Calculated properties

| formula | case | method | remark | soft-mode fraction of the ionic dielectric constant along c |
|---|---|---|---|---|
| anatase TiO2 with 2 Sc for Ti and 2 Ta for Ti in 8 formula units | lowest arrangement found, stress-free, space group P-1, the ideal anatase cell's axes a ≤ b | r2SCAN+rVV10 | this method missed its lab check | 0.56 |